Computed values

Within r2SCAN+rVV10 and r2SCAN, C2H6KN4O4P [Fdd2] is found to have a phonon frequency ω of the mode with the highest Raman intensity of 3343 1/cm, a % of total integrated Raman intensity in the dominant peak of 17, an absolute Raman efficiency of the dominant peak of 72 ×10⁻⁹ per cm per sr, a total Raman scattering efficiency of 420 ×10⁻⁹ per cm per sr and a mean optical dielectric constant of 2.55.